formula  symmetry  theory  result
BiPoY₂  #166  DFT (r2SCAN)  phonon-limited resistivity at 300 K along the most conductive direction (r2SCAN) 29.31 μΩ-cm; r2SCAN electrical resistivity anisotropy ratio (max/min) 1.19; phonon-limited resistivity at 77 K from the Ziman formula (r2SCAN) 6.20 μΩ-cm; r2SCAN relative temperature coefficient of the electron-phonon resistivity, d(ln ρ)/dT, at 300 K 0.346 % per K; Drude transport lifetime τ_tr at T = 300 K 9.8 fs; ħω_p (r²SCAN) 4.02 eV
Pd2AgBi  Fm-3m  DFT (r2SCAN)  phonon-limited resistivity at 300 K along the most conductive direction (r2SCAN) 22.95 μΩ-cm